Calculated properties

When YPd6Sb (P4/mmm, tetragonal) (+2.4% uniaxial strain along [001]) is calculated with DFT (LDA), the calculated energy band gap is 0.00 eV.